## HgIn2NpCl6 (R3)
r2SCAN+rVV10 results
first-neighbor distance r(Np–Cl): 2.61 Å
first-neighbor distance r(In–Cl): 3.00 Å
first-neighbor distance r(Hg–In): 3.38 Å